Sc3SnN (Pm-3m) by DFT-PBEsol → density of states within about 0.2 eV of the Fermi level 0.575 states/eV per atom, shear modulus (Hill average) 83.44 GPa, Young's modulus (Hill average) 202.5 GPa, elastic constant C11 233.5 GPa, elastic constant C12 59.87 GPa, elastic constant C44 81.26 GPa